{"compound": "baddeleyite-type HfO₂", "system": "N_O–Hᵢ, net charge -1, electron spin 1/2, host O site with 3 bonds to Hf averaging 2.08 Å, symmetry close to C1", "method": "HSE06", "remark": "this charge is never the stable one", "sum of H atomic spin populations [electrons]": 0.01, "sum of Hf atomic spin populations [electrons]": 0.64, "sum of N atomic spin populations [electrons]": 0.00, "sum of O atomic spin populations [electrons]": 0.34}
{"compound": "α-quartz SiO₂", "system": "P_Si–Hᵢ, defect charge -1, electron spin 1/2, point symmetry ~C1", "method": "r2SCAN on HSE06 geometries", "remark": "this charge is never the stable one", "sum of H atomic spin populations [electrons]": 0.13, "sum of O atomic spin populations [electrons]": 0.34, "sum of P atomic spin populations [electrons]": 0.51, "sum of Si atomic spin populations [electrons]": 0.02}